We ran r²SCAN on FeSi-type RuSi (space group P213) and found that its formation enthalpy is -0.66 eV per atom. In the lab, RuSi (phase not stated) shows a formation enthalpy of -84.5 kJ/mol, or -0.438 eV/atom (298 K). We ran r²SCAN on rhombohedral Ag2ZrTeO6 (space group R-3) and found that its formation enthalpy is -1.60 eV per atom. We ran r²SCAN on tetragonal MgSnO3 (magnesium metastannate) (space group I4/mcm) and found that its formation enthalpy is -1.95 eV per atom. We ran r2SCAN+rVV10 on orthorhombic Sr3P4 (space group Fdd2) and found that its formation enthalpy is -1.16 eV per atom.